First-principles data

Formula; System; Method; Remark; O 1s BE shift (initial state only) vs. mean O BE of the defect-free film [eV]; Initial-state oxygen 1s core-electron binding energy minus that of the same atom without the defect [eV]
a-InGaZnO4 at a low density of 4.75 g/cm³; "O atom (bonded to 1 In and 3 Zn; 3.27 Å from the defect) at interstitial H (charge +1; as a hydroxyl; nearest metals In at 2.5 Å, In at 2.6 Å, In at 2.7 Å, Zn at 2.9 Å and Ga at 3.2 Å)"; r2SCAN; "not checked against measurements; a learned potential made the glass; without the cell's charged background, about 0.2 eV higher per unit of positive charge; with the core hole its sign may differ"; 0.25; 0.08